Relaxed structures from a DFT study of Ga on In's site next to N on O's site in In2O3 (Ia-3)

They can include metastable forms and reference structures, such as a clean host or a free molecule. Learned potentials proposed many of the starting structures, and made any amorphous part.

A periodic cell (GaIn63NO95, charge +1), relaxed in HSE06:
160
Lattice="-10.1395 0 10.1395 -10.1395 0 -10.1395 0 -10.1395 -10.1395" pbc="T T T"
In -10.426 -10.045 -17.654
O -8.903 -8.988 -16.74
O -11.686 -8.906 -16.294
In -10.114 -7.565 -15.519
In -7.582 -9.788 -15.19
O -13.651 -8.951 -14.106
O -9.005 -8.568 -14.002
O -11.26 -6.643 -14.007
O -6.25 -9.019 -13.625
In -4.722 -10.102 -12.683
In -12.676 -7.631 -12.674
In -7.588 -7.605 -12.656
In -10.451 -5.119 -12.692
O -11.324 -9.064 -11.711
O -8.917 -6.206 -11.697
O -11.231 -3.621 -11.384
O -14.095 -8.593 -11.336
O -6.125 -6.671 -11.333
O -11.697 -6.321 -11.252
O -8.551 -8.966 -11.249
O -3.837 -8.765 -11.229
In -10.131 -7.633 -10.478
In -12.687 -4.784 -10.155
In -12.675 -9.813 -10.139
Ga -2.466 -9.544 -10.051
In -7.608 -5.403 -10.13
In -10.258 -2.492 -9.888
In -15.216 -7.631 -9.801
In -5.048 -7.611 -9.779
O -8.624 -3.849 -9.056
O -16.798 -8.959 -9.013
O -6.611 -8.945 -9.024
O -13.645 -6.316 -9.025
O -3.497 -6.25 -9.025
O -11.255 -8.593 -8.943
O -1.141 -8.646 -8.937
O -9.03 -6.631 -8.949
O -14.166 -3.623 -8.95
O -14.025 -9.061 -8.569
O -3.815 -8.994 -8.586
O -16.409 -6.198 -8.579
O -6.267 -6.179 -8.579
O -11.38 -3.898 -8.61
O -9.117 -1.095 -8.622
In -12.782 -2.469 -7.75
In -5.406 -10.122 -7.617
In -17.721 -7.587 -7.592
In -12.677 -7.626 -7.605
In -7.61 -7.592 -7.604
In -2.547 -7.573 -7.569
In -14.875 -5.105 -7.581
In -9.835 -5.043 -7.642
In -4.746 -5.047 -7.606
In -7.659 -2.536 -7.631
O -11.342 -6.177 -6.657
O -8.945 -9.017 -6.638
O -1.193 -6.176 -6.628
O -16.409 -3.966 -6.628
O -6.291 -3.937 -6.644
O -14.034 -1.09 -6.648
O -11.29 -1.524 -6.42
O -6.187 -8.568 -6.274
O -14.084 -6.637 -6.251
O -3.972 -6.616 -6.263
O -9.059 -3.485 -6.287
O -11.709 -8.944 -6.171
O -16.306 -8.571 -6.247
O -18.706 -6.251 -6.181
O -8.59 -6.244 -6.203
O -3.525 -3.862 -6.17
O -13.639 -3.849 -6.215
O -6.667 -1.194 -6.2
In -10.139 -7.59 -5.423
In -15.207 -2.541 -5.42
In -5.084 -2.525 -5.395
In -7.614 -9.802 -5.073
In -12.67 -5.391 -5.088
In -2.55 -5.411 -5.065
In -17.733 -4.72 -5.063
In -7.619 -4.722 -5.087
In -12.691 -0.337 -5.098
In -10.158 -2.522 -4.774
In -15.2 -7.587 -4.718
In -5.08 -7.608 -4.728
O -6.65 -6.263 -3.964
O -11.704 -3.859 -3.973
O -1.546 -3.889 -3.987
O -8.56 -1.194 -3.958
O -13.632 -8.938 -3.922
O -9.05 -8.579 -3.87
O -11.25 -6.621 -3.88
O -16.764 -6.264 -3.944
O -16.309 -3.503 -3.868
O -6.182 -3.502 -3.882
O -14.087 -1.564 -3.889
O -3.944 -1.559 -3.752
O -11.318 -1.114 -3.576
O -6.275 -9.028 -3.51
O -13.995 -6.199 -3.482
O -3.878 -6.204 -3.507
O -19.071 -3.967 -3.508
O -8.949 -3.942 -3.53
In -9.821 -10.137 -2.516
In -12.638 -7.607 -2.528
In -7.617 -7.609 -2.547
In -15.537 -5.07 -2.528
In -10.477 -5.054 -2.545
In -5.426 -5.096 -2.546
In -2.493 -2.614 -2.532
In -17.74 -2.539 -2.54
In -12.673 -2.528 -2.55
In -7.591 -2.543 -2.548
In -14.873 -0.007 -2.544
In -9.782 -0.01 -2.544
O -8.95 -6.181 -1.569
O -3.889 -3.996 -1.586
O -14.006 -3.948 -1.562
O -16.406 -1.118 -1.563
O -11.366 -9.02 -1.479
O -6.125 -1.144 -1.534
O -6.197 -6.654 -1.195
O -11.242 -3.487 -1.207
O -19.163 -1.57 -1.214
O -8.97 -1.572 -1.199
O -8.588 -8.943 -1.118
O -11.706 -6.261 -1.105
O -16.768 -3.891 -1.115
O -6.657 -3.893 -1.132
O -13.643 -1.203 -1.125
O -3.143 -1.561 -0.688
In -10.128 -7.596 -0.344
In -5.091 -2.625 -0.304
In -15.219 -2.531 -0.344
In -7.613 -5.427 0
In -12.673 -4.706 0.001
In -7.578 -0.354 0.009
In -17.773 -0.345 -0.011
In -10.129 -2.533 0.343
N -2.156 -1.263 0.419
O -8.571 -3.884 1.115
O -11.708 -1.205 1.126
O -9.046 -6.654 1.209
O -14.106 -3.479 1.205
O -16.392 -1.569 1.19
O -6.181 -1.577 1.203
O -11.339 -3.949 1.566
O -8.943 -1.117 1.562
In -9.798 -5.058 2.538
In -7.604 -2.536 2.544
In -15.569 -0.011 2.542
In -10.481 -0.004 2.54
In -12.677 -2.531 2.553
O -14.033 -1.112 3.571
O -9.026 -3.499 3.873
O -11.261 -1.56 3.891
O -6.633 -1.193 3.953
In -12.659 -0.344 5.099
In -10.127 -2.537 5.414
O -8.583 -1.195 6.186
O -11.342 -1.125 6.665

A periodic cell (GaIn63NO95, net moment 1 μB), relaxed in HSE06:
160
Lattice="-10.1395 0 10.1395 -10.1395 0 -10.1395 0 -10.1395 -10.1395" pbc="T T T"
In -10.487 -10.138 -17.743
O -8.945 -9.021 -16.775
O -11.711 -8.945 -16.322
In -10.144 -7.606 -15.544
In -7.607 -9.801 -15.213
O -13.63 -8.945 -14.058
O -9.048 -8.586 -14
O -11.266 -6.662 -13.989
O -6.271 -9.024 -13.651
In -4.727 -10.138 -12.677
In -7.612 -7.607 -12.676
In -10.48 -5.082 -12.671
In -14.844 -10.126 -12.637
In -12.676 -7.631 -12.616
O -8.951 -6.199 -11.699
O -11.43 -9.14 -11.57
O -8.597 -8.95 -11.257
O -14.085 -8.588 -11.264
O -3.955 -8.572 -11.333
O -6.185 -6.638 -11.335
O -11.254 -3.512 -11.334
O -11.696 -6.282 -11.238
In -10.147 -7.628 -10.453
Ga -12.649 -9.889 -10.145
In -2.537 -9.794 -10.14
In -7.603 -5.412 -10.14
In -12.677 -4.731 -10.14
In -15.237 -7.564 -9.842
In -5.069 -7.601 -9.793
In -10.141 -2.534 -9.797
O -16.741 -8.919 -9.051
O -6.638 -8.945 -9.025
O -13.675 -6.283 -9.047
O -3.498 -6.255 -9.019
O -8.581 -3.873 -9.028
O -11.709 -1.196 -9.025
O -11.208 -8.587 -8.936
O -1.119 -8.572 -8.946
O -9.007 -6.629 -8.943
O -14.095 -3.512 -8.945
N -13.85 -9.259 -8.672
O -3.877 -9.021 -8.571
O -16.416 -6.172 -8.585
O -6.255 -6.184 -8.569
O -11.341 -3.959 -8.576
O -8.948 -1.104 -8.577
In -12.67 -7.641 -7.652
In -10.481 -10.127 -7.626
In -17.742 -7.6 -7.606
In -7.6 -7.603 -7.598
In -2.535 -7.601 -7.601
In -14.87 -5.075 -7.602
In -9.8 -5.076 -7.609
In -4.719 -5.065 -7.599
In -12.677 -2.536 -7.603
In -7.612 -2.536 -7.606
O -11.345 -6.199 -6.659
O -8.935 -9.028 -6.632
O -1.194 -6.182 -6.625
O -16.403 -3.956 -6.633
O -6.265 -3.954 -6.637
O -14.015 -1.114 -6.627
O -16.322 -8.581 -6.282
O -6.176 -8.574 -6.257
O -14.092 -6.648 -6.282
O -3.952 -6.639 -6.252
O -9.03 -3.505 -6.269
O -11.258 -1.565 -6.265
O -11.704 -8.951 -6.179
O -18.715 -6.266 -6.183
O -8.58 -6.264 -6.183
O -13.646 -3.877 -6.185
O -3.497 -3.876 -6.187
O -6.628 -1.193 -6.197
In -10.145 -7.612 -5.425
In -15.206 -2.533 -5.404
In -5.063 -2.536 -5.416
In -7.599 -9.797 -5.065
In -12.672 -5.421 -5.084
In -2.54 -5.422 -5.054
In -17.743 -4.728 -5.068
In -7.608 -4.725 -5.075
In -12.678 -0.341 -5.064
In -15.211 -7.606 -4.738
In -5.063 -7.609 -4.711
In -10.14 -2.534 -4.729
O -13.648 -8.945 -3.954
O -16.777 -6.267 -3.954
O -6.636 -6.261 -3.964
O -11.711 -3.871 -3.958
O -1.562 -3.885 -3.952
O -8.578 -1.193 -3.955
O -9.027 -8.575 -3.877
O -11.257 -6.636 -3.885
O -16.322 -3.505 -3.874
O -6.185 -3.498 -3.88
O -14.093 -1.559 -3.856
O -3.952 -1.569 -3.871
O -6.256 -9.022 -3.489
O -14.017 -6.18 -3.509
O -3.874 -6.198 -3.478
O -19.084 -3.958 -3.501
O -8.945 -3.955 -3.507
O -11.331 -1.108 -3.51
In -12.678 -7.603 -2.54
In -7.615 -7.599 -2.548
In -15.549 -5.066 -2.531
In -10.491 -5.067 -2.545
In -5.416 -5.058 -2.546
In -17.738 -2.539 -2.531
In -12.662 -2.511 -2.521
In -7.605 -2.527 -2.542
In -2.533 -2.539 -2.535
In -9.826 -0.005 -2.507
O -11.334 -9.025 -1.57
O -8.957 -6.184 -1.571
O -3.875 -3.956 -1.565
O -14.013 -3.923 -1.563
O -16.382 -1.118 -1.562
O -6.264 -1.108 -1.565
O -6.206 -6.614 -1.216
O -11.25 -3.503 -1.198
O -19.158 -1.566 -1.195
O -9.019 -1.568 -1.197
O -8.571 -8.943 -1.114
O -11.714 -6.26 -1.12
O -16.766 -3.874 -1.111
O -6.638 -3.866 -1.119
O -3.502 -1.195 -1.115
O -13.574 -1.126 -1.071
In -10.145 -7.603 -0.347
In -15.189 -2.507 -0.338
In -5.07 -2.533 -0.344
In -7.625 -5.397 -0.009
In -12.673 -4.717 -0.001
In -17.741 -0.34 -0.005
In -7.606 -0.343 0.001
In -10.147 -2.517 0.337
O -11.72 -1.141 1.039
O -8.583 -3.871 1.116
O -9.031 -6.634 1.194
O -14.091 -3.49 1.195
O -16.351 -1.575 1.185
O -6.183 -1.566 1.196
O -11.335 -3.931 1.565
O -8.944 -1.12 1.565
In -9.802 -5.064 2.537
In -12.674 -2.506 2.514
In -7.604 -2.536 2.536
In -15.54 -0.019 2.504
In -5.414 0.001 2.538
O -14 -1.119 3.52
O -9.022 -3.507 3.877
O -11.244 -1.565 3.85
O -6.633 -1.197 3.957
In -12.666 -0.344 5.072
In -10.138 -2.537 5.407
O -8.568 -1.197 6.188
O -11.329 -1.122 6.629
In -9.793 -0.002 7.603

A periodic cell (GaIn63NO95, charge -1), relaxed in HSE06:
160
Lattice="-10.1395 0 10.1395 -10.1395 0 -10.1395 0 -10.1395 -10.1395" pbc="T T T"
In -10.517 -10.101 -17.77
O -8.957 -9.029 -16.782
O -11.781 -8.91 -16.376
In -10.186 -7.63 -15.598
In -7.618 -9.791 -15.213
O -13.644 -8.953 -14.084
O -9.039 -8.569 -14.031
O -11.254 -6.64 -14.037
O -6.271 -9.027 -13.652
In -9.8 -10.134 -12.683
In -4.723 -10.134 -12.67
In -12.679 -7.602 -12.683
In -7.6 -7.608 -12.669
In -10.486 -5.072 -12.686
O -11.339 -9.019 -11.71
O -8.943 -6.182 -11.709
O -3.985 -8.55 -11.392
O -8.585 -8.947 -11.271
O -14.095 -8.569 -11.33
O -6.173 -6.642 -11.307
O -11.707 -6.262 -11.267
O -11.251 -3.505 -11.337
In -10.136 -7.601 -10.49
In -12.675 -9.79 -10.142
In -2.605 -9.749 -10.054
In -7.588 -5.421 -10.13
In -12.672 -4.722 -10.143
In -15.211 -7.602 -9.793
In -10.14 -2.525 -9.793
In -5.023 -7.616 -9.734
O -16.776 -8.943 -9.023
O -6.709 -8.941 -9.017
O -11.255 -8.566 -8.951
O -13.637 -6.264 -9.029
O -8.57 -3.873 -9.025
O -11.693 -1.193 -9.031
O -1.119 -8.481 -8.877
O -9.029 -6.627 -8.947
O -3.395 -6.242 -8.935
O -14.088 -3.504 -8.947
O -14.018 -9.025 -8.571
O -16.396 -6.185 -8.569
O -6.252 -6.172 -8.56
O -11.332 -3.956 -8.574
O -8.946 -1.105 -8.57
N -3.834 -8.924 -8.49
In -15.559 -10.138 -7.603
In -10.487 -10.138 -7.605
In -5.353 -10.092 -7.61
Ga -2.593 -7.661 -7.616
In -17.752 -7.601 -7.605
In -12.675 -7.604 -7.606
In -7.609 -7.608 -7.605
In -14.86 -5.067 -7.604
In -9.794 -5.069 -7.606
In -4.683 -5.103 -7.593
In -12.666 -2.53 -7.603
In -7.603 -2.535 -7.605
O -1.254 -6.28 -6.734
O -8.964 -9.025 -6.626
O -11.334 -6.187 -6.637
O -16.406 -3.96 -6.631
O -6.249 -3.962 -6.636
O -14.008 -1.17 -6.603
O -16.335 -8.569 -6.267
O -3.887 -6.706 -6.29
O -14.098 -6.645 -6.269
O -9.021 -3.504 -6.263
O -11.24 -1.547 -6.267
O -11.713 -8.947 -6.192
O -6.225 -8.554 -6.234
O -18.742 -6.266 -6.184
O -8.58 -6.262 -6.184
O -13.637 -3.894 -6.187
O -3.494 -3.888 -6.182
O -6.639 -1.193 -6.183
In -10.142 -7.609 -5.412
In -15.21 -2.539 -5.409
In -5.068 -2.544 -5.417
In -7.605 -9.797 -5.069
In -2.516 -5.454 -5.117
In -12.676 -5.421 -5.067
In -17.753 -4.732 -5.073
In -7.601 -4.727 -5.072
In -12.682 -0.332 -5.09
In -15.211 -7.608 -4.726
In -5.057 -7.609 -4.745
In -10.142 -2.529 -4.729
O -13.643 -8.947 -3.978
O -16.78 -6.267 -3.951
O -6.634 -6.264 -3.955
O -11.704 -3.876 -3.954
O -1.569 -3.888 -3.968
O -8.576 -1.195 -3.955
O -9.033 -8.576 -3.865
O -11.26 -6.643 -3.878
O -16.327 -3.512 -3.873
O -6.186 -3.502 -3.875
O -14.098 -1.57 -3.861
O -3.955 -1.57 -3.879
O -6.263 -9.022 -3.492
O -14.018 -6.185 -3.511
O -3.875 -6.186 -3.52
O -19.085 -3.954 -3.504
O -8.946 -3.953 -3.504
O -11.34 -1.11 -3.509
In -9.812 -10.134 -2.517
In -12.677 -7.617 -2.53
In -7.608 -7.606 -2.531
In -15.552 -5.081 -2.522
In -10.484 -5.072 -2.533
In -5.41 -5.071 -2.54
In -17.743 -2.535 -2.536
In -12.676 -2.536 -2.532
In -7.605 -2.532 -2.532
In -2.536 -2.532 -2.532
In -14.867 -0.002 -2.532
O -8.948 -6.187 -1.563
O -14.011 -3.961 -1.558
O -3.874 -3.957 -1.568
O -16.404 -1.117 -1.56
O -6.27 -1.111 -1.571
O -11.35 -9.034 -1.524
O -6.183 -6.633 -1.193
O -11.254 -3.501 -1.188
O -19.164 -1.568 -1.196
O -9.027 -1.562 -1.193
O -8.58 -8.942 -1.105
O -11.706 -6.257 -1.13
O -16.775 -3.875 -1.114
O -6.631 -3.873 -1.118
O -13.643 -1.192 -1.11
O -3.502 -1.189 -1.113
In -10.164 -7.603 -0.317
In -15.207 -2.539 -0.34
In -5.065 -2.52 -0.341
In -7.603 -5.407 -0.001
In -12.663 -4.735 0.022
In -17.75 -0.343 0.004
In -7.606 -0.34 0.009
In -10.134 -2.533 0.349
O -8.572 -3.877 1.12
O -11.71 -1.185 1.116
O -9.001 -6.627 1.187
O -14.093 -3.494 1.198
O -16.325 -1.563 1.196
O -6.184 -1.564 1.194
O -11.321 -3.93 1.577
O -8.955 -1.122 1.572
In -9.825 -5.097 2.528
In -12.679 -2.532 2.532
In -7.597 -2.528 2.537
O -14.022 -1.12 3.502
O -9.032 -3.511 3.872
O -11.261 -1.566 3.877
O -6.621 -1.179 3.945
In -12.678 -0.347 5.066
In -10.142 -2.537 5.412
O -8.577 -1.194 6.188
O -11.335 -1.115 6.635

A periodic cell (GaIn63NO95, charge +1), relaxed in DD-r2SCAN (23.2% exact exchange):
160
Lattice="-10.079 0 10.079 -10.079 0 -10.079 0 -10.079 -10.079" pbc="T T T"
In -10.369 -9.984 -17.556
O -8.851 -8.938 -16.643
O -11.618 -8.852 -16.197
In -10.055 -7.52 -15.428
In -7.538 -9.73 -15.1
O -13.57 -8.893 -14.024
O -8.955 -8.515 -13.917
O -11.192 -6.604 -13.922
O -6.215 -8.968 -13.542
In -4.692 -10.04 -12.602
In -12.601 -7.582 -12.598
In -7.543 -7.558 -12.582
In -10.39 -5.086 -12.616
O -11.26 -9.01 -11.641
O -8.863 -6.164 -11.628
O -14.014 -8.539 -11.27
O -6.087 -6.629 -11.269
O -11.163 -3.594 -11.315
O -8.5 -8.908 -11.18
O -3.818 -8.703 -11.164
O -11.628 -6.281 -11.182
In -10.07 -7.586 -10.415
In -12.599 -9.752 -10.078
In -7.562 -5.369 -10.071
In -12.61 -4.753 -10.092
Ga -2.454 -9.487 -9.996
In -10.189 -2.482 -9.826
In -15.126 -7.583 -9.743
In -5.017 -7.563 -9.722
O -16.698 -8.902 -8.962
O -6.572 -8.887 -8.974
O -13.563 -6.277 -8.973
O -3.476 -6.214 -8.973
O -8.571 -3.823 -9.006
O -1.135 -8.589 -8.885
O -11.185 -8.539 -8.887
O -8.978 -6.59 -8.894
O -14.08 -3.596 -8.894
O -11.311 -3.878 -8.554
O -9.056 -1.086 -8.569
O -13.939 -9.007 -8.517
O -3.789 -8.947 -8.539
O -16.313 -6.156 -8.527
O -6.231 -6.138 -8.528
In -12.703 -2.457 -7.696
In -5.371 -10.059 -7.572
In -12.601 -7.579 -7.558
In -7.564 -7.546 -7.559
In -9.775 -5.013 -7.594
In -4.718 -5.015 -7.559
In -7.612 -2.518 -7.584
In -17.617 -7.541 -7.546
In -2.532 -7.527 -7.526
In -14.786 -5.073 -7.536
O -8.89 -8.964 -6.598
O -11.277 -6.137 -6.615
O -1.188 -6.135 -6.588
O -16.312 -3.943 -6.589
O -6.255 -3.913 -6.604
O -13.947 -1.08 -6.606
O -11.218 -1.517 -6.381
O -9.006 -3.464 -6.251
O -16.207 -8.519 -6.212
O -6.146 -8.515 -6.238
O -14.002 -6.597 -6.214
O -3.951 -6.576 -6.228
O -8.538 -6.208 -6.163
O -13.556 -3.823 -6.174
O -6.627 -1.188 -6.159
O -11.64 -8.887 -6.13
O -18.594 -6.214 -6.141
O -3.503 -3.835 -6.129
In -10.078 -7.544 -5.389
In -15.116 -2.522 -5.387
In -5.053 -2.507 -5.36
In -12.595 -5.357 -5.055
In -7.573 -4.692 -5.055
In -12.616 -0.333 -5.066
In -7.569 -9.742 -5.042
In -2.535 -5.376 -5.034
In -17.627 -4.691 -5.033
In -5.051 -7.56 -4.7
In -15.109 -7.542 -4.69
In -10.098 -2.504 -4.747
O -1.537 -3.861 -3.963
O -11.635 -3.832 -3.951
O -13.551 -8.882 -3.9
O -11.18 -6.581 -3.852
O -16.664 -6.227 -3.924
O -6.611 -6.225 -3.942
O -6.143 -3.479 -3.855
O -14.006 -1.552 -3.862
O -8.51 -1.188 -3.938
O -9 -8.526 -3.843
O -16.21 -3.48 -3.843
O -3.924 -1.549 -3.728
O -11.254 -1.101 -3.553
O -6.241 -8.974 -3.488
O -13.91 -6.157 -3.461
O -3.853 -6.16 -3.484
O -18.956 -3.945 -3.485
O -8.894 -3.919 -3.508
In -9.765 -10.075 -2.499
In -12.565 -7.56 -2.511
In -7.572 -7.561 -2.53
In -5.393 -5.061 -2.529
In -15.444 -5.037 -2.513
In -10.414 -5.022 -2.529
In -2.478 -2.591 -2.514
In -17.634 -2.522 -2.525
In -12.597 -2.51 -2.533
In -7.546 -2.525 -2.532
In -14.785 -0.004 -2.528
In -9.725 -0.009 -2.528
O -8.896 -6.139 -1.558
O -3.863 -3.965 -1.573
O -13.92 -3.925 -1.553
O -16.311 -1.106 -1.553
O -11.305 -8.972 -1.467
O -6.094 -1.132 -1.524
O -6.158 -6.612 -1.189
O -11.173 -3.464 -1.2
O -19.05 -1.56 -1.208
O -8.921 -1.561 -1.193
O -8.539 -8.885 -1.107
O -11.637 -6.224 -1.094
O -16.668 -3.863 -1.105
O -6.616 -3.865 -1.121
O -13.561 -1.195 -1.114
O -3.129 -1.522 -0.687
In -10.07 -7.549 -0.339
In -5.058 -2.602 -0.301
In -15.128 -2.513 -0.34
In -7.567 -5.391 0.001
In -12.597 -4.676 0.002
In -17.666 -0.341 -0.01
In -7.532 -0.349 0.009
In -10.068 -2.515 0.341
N -2.126 -1.25 0.434
O -8.519 -3.856 1.107
O -11.637 -1.198 1.117
O -8.995 -6.613 1.205
O -14.024 -3.456 1.201
O -16.29 -1.558 1.185
O -6.139 -1.565 1.199
O -11.272 -3.926 1.559
O -8.886 -1.104 1.554
In -9.739 -5.026 2.524
In -12.601 -2.513 2.539
In -7.558 -2.518 2.529
In -15.474 -0.01 2.527
In -10.417 -0.003 2.527
O -13.947 -1.101 3.549
O -8.973 -3.476 3.849
O -11.191 -1.55 3.867
O -6.594 -1.185 3.932
In -12.584 -0.339 5.069
In -10.067 -2.52 5.383
O -8.532 -1.187 6.148
O -11.277 -1.114 6.627

A periodic cell (GaIn63NO95, net moment 1 μB), relaxed in DD-r2SCAN (23.2% exact exchange):
160
Lattice="-10.079 0 10.079 -10.079 0 -10.079 0 -10.079 -10.079" pbc="T T T"
In -10.425 -10.077 -17.637
O -8.89 -8.97 -16.675
O -11.642 -8.889 -16.222
In -10.084 -7.561 -15.451
In -7.563 -9.743 -15.121
O -13.548 -8.89 -13.978
O -8.997 -8.534 -13.913
O -11.196 -6.623 -13.903
O -6.235 -8.973 -13.569
In -14.755 -10.065 -12.562
In -4.699 -10.078 -12.601
In -7.566 -7.562 -12.599
In -10.417 -5.052 -12.595
In -12.6 -7.587 -12.54
O -8.894 -6.159 -11.629
O -11.364 -9.092 -11.498
O -3.934 -8.521 -11.267
O -6.145 -6.598 -11.27
O -11.185 -3.492 -11.268
O -8.545 -8.895 -11.187
O -14.002 -8.537 -11.199
O -11.626 -6.247 -11.168
In -10.085 -7.583 -10.391
Ga -12.571 -9.834 -10.088
In -2.522 -9.737 -10.079
In -7.557 -5.379 -10.079
In -12.601 -4.705 -10.08
In -15.146 -7.521 -9.785
In -5.038 -7.556 -9.735
In -10.081 -2.519 -9.739
O -16.642 -8.865 -8.999
O -6.599 -8.889 -8.974
O -13.592 -6.249 -8.995
O -3.477 -6.22 -8.968
O -8.53 -3.848 -8.977
O -11.64 -1.191 -8.974
O -11.137 -8.534 -8.879
O -1.11 -8.52 -8.89
O -8.956 -6.59 -8.887
O -14.014 -3.492 -8.889
N -13.766 -9.213 -8.621
O -3.852 -8.97 -8.519
O -16.32 -6.133 -8.534
O -6.219 -6.145 -8.518
O -11.276 -3.938 -8.525
O -8.893 -1.095 -8.525
In -10.417 -10.067 -7.58
In -17.637 -7.556 -7.561
In -12.593 -7.594 -7.606
In -7.555 -7.558 -7.552
In -2.52 -7.556 -7.556
In -14.782 -5.046 -7.556
In -9.743 -5.046 -7.564
In -4.692 -5.034 -7.553
In -12.601 -2.522 -7.558
In -7.568 -2.522 -7.56
O -8.879 -8.978 -6.592
O -11.279 -6.16 -6.619
O -1.189 -6.142 -6.586
O -16.308 -3.936 -6.593
O -6.23 -3.933 -6.598
O -13.93 -1.106 -6.588
O -16.223 -8.53 -6.245
O -6.136 -8.524 -6.221
O -14.01 -6.61 -6.247
O -3.931 -6.599 -6.217
O -8.979 -3.484 -6.234
O -11.188 -1.556 -6.23
O -6.591 -1.189 -6.155
O -11.635 -8.896 -6.14
O -18.603 -6.231 -6.143
O -8.529 -6.229 -6.143
O -13.564 -3.853 -6.145
O -3.475 -3.85 -6.148
In -10.085 -7.567 -5.391
In -15.115 -2.519 -5.37
In -5.033 -2.521 -5.383
In -12.596 -5.388 -5.054
In -7.553 -9.74 -5.035
In -2.525 -5.389 -5.024
In -17.638 -4.701 -5.037
In -7.562 -4.697 -5.045
In -12.603 -0.338 -5.034
In -15.12 -7.561 -4.71
In -5.032 -7.564 -4.684
In -10.08 -2.519 -4.701
O -13.566 -8.89 -3.933
O -8.976 -8.524 -3.852
O -11.187 -6.597 -3.859
O -16.676 -6.232 -3.933
O -6.596 -6.226 -3.943
O -1.553 -3.86 -3.931
O -11.642 -3.846 -3.937
O -6.146 -3.477 -3.855
O -8.528 -1.188 -3.933
O -16.222 -3.485 -3.848
O -14.013 -1.55 -3.83
O -3.931 -1.56 -3.845
O -6.22 -8.972 -3.468
O -3.848 -6.159 -3.456
O -13.931 -6.141 -3.488
O -18.968 -3.937 -3.479
O -8.89 -3.934 -3.486
O -11.266 -1.098 -3.489
In -12.602 -7.558 -2.525
In -7.57 -7.554 -2.533
In -15.455 -5.035 -2.515
In -10.428 -5.037 -2.53
In -5.383 -5.029 -2.531
In -17.632 -2.524 -2.515
In -12.587 -2.496 -2.506
In -7.56 -2.512 -2.526
In -2.518 -2.524 -2.519
In -9.768 -0.005 -2.491
O -11.268 -8.974 -1.561
O -8.901 -6.145 -1.562
O -13.927 -3.902 -1.554
O -3.85 -3.936 -1.556
O -16.286 -1.108 -1.552
O -6.228 -1.099 -1.556
O -6.166 -6.576 -1.212
O -11.18 -3.482 -1.193
O -19.047 -1.557 -1.19
O -8.968 -1.559 -1.192
O -8.52 -8.887 -1.105
O -11.645 -6.226 -1.11
O -16.665 -3.848 -1.101
O -6.599 -3.842 -1.11
O -3.481 -1.191 -1.106
O -13.492 -1.122 -1.063
In -10.085 -7.558 -0.344
In -15.098 -2.491 -0.335
In -5.039 -2.519 -0.341
In -7.579 -5.365 -0.009
In -12.597 -4.69 -0.001
In -17.636 -0.337 -0.004
In -7.56 -0.341 0.001
In -10.087 -2.502 0.335
O -11.651 -1.134 1.029
O -8.531 -3.845 1.106
O -8.98 -6.594 1.189
O -14.01 -3.469 1.19
O -16.252 -1.568 1.181
O -6.143 -1.557 1.191
O -11.27 -3.91 1.556
O -8.889 -1.111 1.556
In -9.744 -5.034 2.522
In -12.6 -2.49 2.498
In -7.559 -2.521 2.521
In -15.452 -0.02 2.492
In -5.381 0 2.522
O -13.917 -1.108 3.499
O -11.175 -1.556 3.826
O -8.971 -3.486 3.852
O -6.594 -1.192 3.936
In -12.591 -0.341 5.042
In -10.078 -2.522 5.375
O -8.517 -1.193 6.149
O -11.263 -1.113 6.591
In -9.736 -0.002 7.558
